compound  space group  theory  result
SrIn2S4  Fddd  r2SCAN+rVV10  elastic constant (C44) 17.5 GPa; elastic constant (C55) 21.6 GPa; elastic constant (C66) 16.8 GPa
palladium indium phosphide (Pd₈InP₂)  C2/m  r2SCAN  elastic constant (C46) -7.3 GPa
ThFeAsN  P4/nmm  r2SCAN  elastic constant (C11) 199 GPa; elastic constant (C12) 64.1 GPa; elastic constant (C13) 57.8 GPa; elastic constant (C33) 101 GPa; elastic constant (C44) 37.2 GPa; elastic constant (C66) 86.3 GPa
La2Ni3  Immm  r2SCAN  elastic constant (C11) 142 GPa; elastic constant (C12) 71.8 GPa; elastic constant (C13) 63.0 GPa; elastic constant (C22) 111 GPa; elastic constant (C23) 59.5 GPa; elastic constant (C33) 114 GPa
Pr-Rh-Zn compound PrRhZn  Pnma  r2SCAN  elastic constant (C44) 36.9 GPa; elastic constant (C55) 33.1 GPa; elastic constant (C66) 45.5 GPa
europium zinc phosphide (Eu₂ZnP₂)  Cmc2₁  r2SCAN  elastic constant (C11) 121 GPa; elastic constant (C12) 37.3 GPa; elastic constant (C13) 33.2 GPa; elastic constant (C22) 76.8 GPa; elastic constant (C23) 43.9 GPa; elastic constant (C33) 74.0 GPa
samarium nickel germanide (SmNi₂Ge₂)  I4/mmm  r2SCAN  elastic constant (C11) 220 GPa; elastic constant (C12) 65.9 GPa; elastic constant (C13) 94.8 GPa; elastic constant (C33) 187 GPa; elastic constant (C44) 57.6 GPa; elastic constant (C66) 44.2 GPa
GdIrSi  Pnma  r2SCAN  elastic constant (C11) 253 GPa; elastic constant (C12) 84.8 GPa; elastic constant (C13) 131 GPa; elastic constant (C22) 233 GPa; elastic constant (C23) 107 GPa; elastic constant (C33) 159 GPa
Rb₃Sn₂(SO₄)₂Cl₃  C2/m  r2SCAN  elastic constant (C11) 28.8 GPa; elastic constant (C12) 11.6 GPa; elastic constant (C13) 11.6 GPa; elastic constant (C22) 61.0 GPa; elastic constant (C23) 12.3 GPa; elastic constant (C33) 37.7 GPa
Na3BiMg2O6  C2/m  r2SCAN  elastic constant (C44) 54.6 GPa; elastic constant (C55) 55.0 GPa; elastic constant (C66) 80.9 GPa; elastic constant (C15) 2.0 GPa; elastic constant (C25) -1.1 GPa; elastic constant (C35) 0.9 GPa
MnP₂O₇  P-1  r2SCAN+U  elastic constant (C11) 194 GPa; elastic constant (C12) 45.9 GPa; elastic constant (C13) 52.5 GPa; elastic constant (C22) 135 GPa; elastic constant (C23) 74.2 GPa; elastic constant (C33) 130 GPa
Fe-Al compound Fe₄Al₁₃  C2/m  r2SCAN  elastic constant (C44) 90.6 GPa; elastic constant (C55) 71.6 GPa; elastic constant (C66) 77.2 GPa; elastic constant (C15) 5.4 GPa; elastic constant (C25) -19.4 GPa; elastic constant (C35) 22.4 GPa
V₂GeC  R3m  r2SCAN  elastic constant (C11) 321 GPa; elastic constant (C12) 124 GPa; elastic constant (C13) 149 GPa; elastic constant (C33) 322 GPa; elastic constant (C44) 149 GPa; elastic constant (C14) -19.9 GPa
Sc-Mg-Pt compound Sc₃MgPt₄  P4/mmm  r2SCAN  elastic constant (C11) 214 GPa; elastic constant (C12) 90.9 GPa; elastic constant (C13) 129 GPa; elastic constant (C33) 170 GPa; elastic constant (C44) 59.8 GPa; elastic constant (C66) 23.9 GPa
coesite (SiO₂)  -  r2SCAN  elastic constant (C46) -11.2 GPa
Mg-Rh-Pd compound Mg₃RhPd  Cmcm  r2SCAN  elastic constant (C11) 171 GPa; elastic constant (C12) 57.1 GPa; elastic constant (C13) 49.1 GPa; elastic constant (C22) 87.0 GPa; elastic constant (C23) 57.1 GPa; elastic constant (C33) 171 GPa
tungsten rhodium iridium boride (W₂RhIr₂B₅)  Imm2  r2SCAN  elastic constant (C11) 609 GPa; elastic constant (C12) 156 GPa; elastic constant (C13) 150 GPa; elastic constant (C22) 640 GPa; elastic constant (C23) 219 GPa; elastic constant (C33) 512 GPa
Nb-Ir-Zn compound Nb₂IrZn  Pmmm  r2SCAN  elastic constant (C44) 133 GPa; elastic constant (C55) 30.5 GPa; elastic constant (C66) 149 GPa
barium aluminum germanide (Ba₅Al₂Ge₇)  C2/m  r2SCAN  elastic constant (C44) 30.1 GPa; elastic constant (C55) 29.6 GPa; elastic constant (C66) 26.1 GPa; elastic constant (C15) 1.6 GPa; elastic constant (C25) 0.9 GPa; elastic constant (C35) -1.5 GPa
Ni-Pt-Zn compound NiPt₃Zn₄  I4/mmm  r2SCAN  elastic constant (C11) 266 GPa; elastic constant (C12) 146 GPa; elastic constant (C13) 164 GPa; elastic constant (C33) 222 GPa; elastic constant (C44) 89.1 GPa; elastic constant (C66) 99.9 GPa
K₄PdP₂S₈  P-1  r2SCAN+rVV10  elastic constant (C44) 11.9 GPa; elastic constant (C55) 7.5 GPa; elastic constant (C66) 8.6 GPa; elastic constant (C14) -0.5 GPa; elastic constant (C15) -1.4 GPa; elastic constant (C16) -0.1 GPa
Ba₃SnGe₂O₈  P-3m1  r2SCAN  elastic constant (C11) 107 GPa; elastic constant (C12) 54.8 GPa; elastic constant (C13) 52.3 GPa; elastic constant (C33) 149 GPa; elastic constant (C44) 27.2 GPa; elastic constant (C14) -12.7 GPa
C₆H₈O₆U  P-1  r2SCAN+rVV10  elastic constant (C45) 2.7 GPa; elastic constant (C46) 4.9 GPa; elastic constant (C56) 4.4 GPa
Y-Ga-Al compound Y₂Ga₈Al  P4/mmm  r2SCAN  elastic constant (C11) 110 GPa; elastic constant (C12) 36.9 GPa; elastic constant (C13) 57.7 GPa; elastic constant (C33) 106 GPa; elastic constant (C44) 35.9 GPa; elastic constant (C66) 19.7 GPa